Calculated properties

La2Rh (R-3m) by r2SCAN meta-GGA → cell volume per atom 32.1 Å3/atom
Ir4Sb4TeS3 (#146) by HSE06 hybrid DFT (remark: doubtful) → electron effective mass m* 0.62 mₑ
Rh2ZnB (#63) by HSE06 hybrid DFT (remark: doubtful: it includes the strain energy of another functional's geometry) → enthalpy of formation -0.60 eV atom⁻¹
Zn3BPO7 (#8) by GAM → theoretical maximum bandgap in the neighbourhood of the Fermi energy 3.647 eV, theoretical HOMO-LUMO energy gap ΔEHL 3.647 eV
HfVO4(001) (#14), t_film = 4.9 Å by DFT (PBEsol) → total magnetic moment per atom 0.16 μ_B/atom
famatinite-type Cu3SbSe4, substitutional Pt impurity at the Sb site (PtSb), site fraction 1/4 by DFT (PBEsol) → mean density of states in a window of roughly ±0.4 eV centred on EF 0.426 states/eV per atom
VNbO4 (#12) by AM05 → total magnetic moment per atom 0.33 μ_B/atom
Ag3BiSe4 (#31), substitutional Cl impurity at the Se site (ClSe) (site 1 of 3), site fraction 1/16 by DFT (PBEsol) → mean density of states in a window of roughly ±0.4 eV centred on EF 0.572 states/eV per atom
Nb2W5C2N5 (#187), substitutional P impurity at the N site (PN) (site 3 of 3), x_P = 6.67% by r2SCAN meta-GGA → mean density of states in a window of roughly ±0.4 eV centred on EF 0.323 states/eV per atom
TaPt2SSe5 (#156) by sX-LDA → mean density of states in a window of roughly ±0.4 eV centred on EF 0.227 states/eV per atom
Pd2AuSn4 (#166) by DFT (PBEsol) → enthalpy of formation -0.41 eV atom⁻¹
MoPd2(0001) (#166), t_film = 6.7 Å by MS-B86bl → vacuum work function 4.01 eV